## Mn13O16(PO4)2 (space group I4122)
r²SCAN+U results
bulk modulus: 171 GPa

## K₃LaBi₂Se₆ (potassium lanthanum bismuth selenide) (space group C2/m)
r²SCAN+rVV10 results
shear modulus: 22 GPa
Young's modulus: 56 GPa

## SrCu₃SbO₅ (space group C2/c)
r²SCAN results
density: 5.40 g/cm³
energy above competing phases: 74 meV/atom
cohesive energy: 4.46 eV/atom

## LaCoC (lanthanum cobalt carbide) (space group P4₂/mmc), double counting: fixed, bands: r2scan, kelvin: 600
r²SCAN+DMFT at 600 K with a fixed double counting results
magnetic ions' share of the states at the poorer edge of the gap by DMFT, taken as 0 if there is no gap or a wide band sets it: 0.00 %

## Bi₂FeTe₅ (bismuth iron telluride) (space group I4/mmm)
r²SCAN+rVV10 results
largest atomic moment: 3.40 μB
magnetisation: 0.00 T
size of the spin polarisation at Fermi level: 0.00 %
lead of parallel spins over the best other order: -88 meV per magnetic atom

## MgMoF8 (space group P2/c)
r²SCAN+rVV10 results
volume: 13 Å³/atom

## RbTlS₃ (rubidium thallium sulfide) (space group P2₁)
G0W0@r²SCAN (with r²SCAN's spin-orbit coupling added) results
theoretical least direct gap by G0W0 with spin-orbit coupling: 2.25 eV
theoretical excess of the least direct gap over the band gap by G0W0 with spin-orbit coupling: 0.10 eV

## Cu₅InO₄ (copper indium oxide) (space group P1̄)
r²SCAN results
energy of formation: -0.8 eV/atom

## Mg₃Al₃N₅ (magnesium aluminum nitride) (space group Pc)
HSE results
energy of formation: -1.1 eV/atom

## Ti₃FeCo₂N (titanium iron cobalt nitride) (space group Fd3̄m)
r²SCAN results
bulk modulus: 197 GPa

## manganese diboride (space group P6/mmm)
revTPSS results
largest atomic moment: 2.22 μB
magnetisation: 0.00 T
size of the spin polarisation at Fermi level: 0.00 %
lead of parallel spins over the best other order: -48 meV per magnetic atom
lab value: ordered moment 2.6 μB (for Mn, 77 K), saturation moment per atom 0.19 μB (per Mn atom, corrected for Mn3B4 impurity)

## MgCd₃S₄ (magnesium cadmium sulfide) (space group I4̄2m), light: 450, lifetime: 1, gap: HSE06, bands: semilocal
a photovoltaic cell's simulation (drift-diffusion, with HSE06's gap and AMSET on r²SCAN's bands) results
cell efficiency under the laser at 450 nm: 62.1 %
open-circuit voltage under the laser at 450 nm: 2.15 V
short-circuit current per watt under the laser at 450 nm: 355 mA/W
fill factor under the laser at 450 nm: 81 %

## intermetallic Ta₂MoFe₆ (space group R3̄m)
r²SCAN results
lowest optical vibration at Γ: 75 cm⁻¹
highest vibration at Γ, without the longitudinal shift: 408 cm⁻¹

## intermetallic Li₁₁CoGa₄ (space group P4̄3m)
r²SCAN results
bulk modulus: 31 GPa

## BaIrTe₃ (barium iridium telluride) (space group Cmcm)
r²SCAN results
density: 8.00 g/cm³
energy above competing phases: 244 meV/atom
cohesive energy: 4.01 eV/atom
states at Fermi level: 0.53 per eV per atom

## ZrWSe₄ (zirconium tungsten selenide) (space group P2₁/m)
r²SCAN+rVV10 results
volume: 23 Å³/atom

## MnVBO₄ (space group Pnma)
r²SCAN+U results
volume: 10 Å³/atom

## TlRuO3 (space group R-3)
r²SCAN results
largest atomic moment: 1.35 μB
magnetisation: 0.00 T
lead of parallel spins over the best other order: -253 meV per magnetic atom

## Ru3Pt3Ga (space group P1)
r²SCAN results
energy of formation: -0.2 eV/atom

## AgSbSe (space group P1̄), (011) face
r²SCAN+rVV10 results
work function: 5.0 eV

## La₄Ti₂ReO₁₂ (lanthanum titanium rhenium oxide) (space group R3̄)
HSE results
theoretical band gap: 2.4 eV

## YAl₄N₅ (yttrium aluminum nitride) (space group P2₁)
r²SCAN results
net moment: 0.0 μB/atom

## BiHg₄GaS₄ (bismuth mercury gallium sulfide) (space group F4̄3m)
r²SCAN+rVV10 results
net moment: 0.0 μB/atom

## intermetallic W₄Tc (space group I4/m), (310) face
r²SCAN results
surface energy: 3.3 J/m2